According to r2SCAN+rVV10 with HSE06 band edges, tetragonal SrMoO4(112) on top of monoclinic La2SiO5(100) has a VBM of SrMoO4 relative to La2SiO5 of -0.521 eV and a CBM of SrMoO4 relative to La2SiO5 of -1.58 eV. At the r2SCAN+rVV10 with HSE06 band edges level, Fm-3m KBr(100) on Pm-3m KHgF3(100) shows a VBM of KBr relative to KHgF3 of -0.0240 eV and a CBM of KBr relative to KHgF3 of 3.33 eV.